Computed values

* gas-phase dissociation Pt(MeCp)Me → PtMe + MeCp: CCSD(T)//ωB97X-D3(BJ) (remark: not checked against measurements; a ground state's spin is unsure) D_0 2.66 eV
* the gas-phase dissociation V(O)Et3 → VEt3 + O: B2GP-PLYP-D3(BJ)//ωB97X-D3(BJ) (remark: not checked against measurements) D_0 7.30 eV